DFT results

Q: What does DFT-r2SCAN give for the (11-1) surface plane of LuO3Y [C2, no. 5] (outermost layer LuO3, subsurface Lu2YO3, from the bulk band edges)?
A: The conduction band minimum below the vacuum level is 0.83 eV.

Task: estimate the r2SCAN with HSE06 band edges result for a Sb_Ge center in ordered Sn0.5Ge0.5O2 [Cmmm, no. 65] (in the growth that favours it most).
Answer: formation energy with the Fermi level at midgap -1.28 eV

Task: estimate the DFT-r2SCAN result for a random solid solution of TaxHf1−xB2 (x = 0.75) [P6/mmm, no. 191].
Answer: formation enthalpy -0.78 eV per atom

Q: What does r2SCAN with HSE06 band edges give for a Va_Se center in chalcopyrite copper aluminum diselenide?
A: The number of unpaired electrons (q = +2) is 0.00, the number of unpaired electrons (q = 0) is 0.00, the number of unpaired electrons (q = -1) is 1 and the number of unpaired electrons (q = -2) is 0.00.

Task: estimate the r2SCAN+rVV10 result for Cl6PaRb [R-3m, no. 166].
Answer: mean atomic volume 31.0 Å³/atom

Task: estimate the r2SCAN with HSE06 band edges result for Te on In's site in In2TeO6 [P321] (site 3f at 0.71 0 0.5) (remark: further charges may be stable).
Answer: PL FWHM (300 K, hole capture, initial charge +1) 0.58 eV

Q: What does DFT-r2SCAN give for the (Hf_Al–N_O) defect complex in rhombohedral lanthanum aluminate (remark: Hf_Al–N_O(+5) is lower with its parts further apart; Hf_Al–N_O(+5) may not be converged)?
A: The complex binding energy for Hf_Al⁺ + N_O⁴⁺ ⇌ (Hf_Al–N_O)⁵⁺ (positive if bound) is -1.08 eV.

Q: What does r2SCAN with HSE06 band edges give for vanadium replacing Sc in FO3ScTe [Pnna, no. 52] (site 4d at 0.07 0.25 0.25, in the growth that favours it most)?
A: The formation energy with the Fermi level at midgap is 0.94 eV.

Q: What does r2SCAN+U give for Ba2CoGe2O7 [P-421m]?
A: The distance to the convex hull is 0.0 meV per atom and the density ρ is 5.00 g/cm3.

Task: estimate the r2SCAN+rVV10 result for the (100) surface of YSc2Te4 [C2/m] (ending in half a plane of Y over Te).
Answer: Δz of surface Y (positive away from the slab center) -0.41 Å

Q: What does r2SCAN+U give for the (101) surface plane of BMnO4Sr [Pnma, no. 62] (outermost layer O (out of SrO3), subsurface B, SrO2 (out of SrO3) and Sr)?
A: The Δz of surface O (positive away from the slab center) is -0.36 Å.

Q: What does DFT-HSE06 give for a Te_Cd center in CdTe3Zn2 [Cc, no. 9]?
A: The trap level Et − Ev (2+/+) is 0.12 eV, the trap depth Ec − Et (2+/+) is 1.89 eV, the trap level Et − Ev (+/0) is 0.49 eV, the trap depth Ec − Et (+/0) is 1.53 eV, the trap level Et − Ev (0/−) is 1.49 eV and the trap depth Ec − Et (0/−) is 0.52 eV.

Q: What does DFT-r2SCAN give for the (001) surface plane of Al6Re [Cmcm, no. 63] (outermost layer 2 Al, subsurface Al)?
A: The vacuum work function is 4.48 eV.

Task: estimate the DD-RSH-CAM result for a Va_Se center in Mg4Se6Sn [Cc, no. 9] (site 4a at 0.12 0.27 0.29) (remark: further charges may be stable).
Answer: trap level Et − Ev (2+/0) 1.10 eV and trap depth Ec − Et (2+/0) 2.22 eV

Q: What does DFT-r2SCAN give for the (113) surface plane of In8La2Mg [P4/mmm, no. 123] (outermost layer 2 In, subsurface LaIn)?
A: The vacuum work function is 3.80 eV.

Task: estimate the r2SCAN with HSE06 band edges result for a S_N center in C3CoN3Sr3 [P6_3/m, no. 176] (remark: further charges may be stable).
Answer: trap level Et − Ev (+/−) 0.58 eV, trap depth Ec − Et (+/−) 1.10 eV, trap level Et − Ev (−/2−) 1.15 eV and trap depth Ec − Et (−/2−) 0.54 eV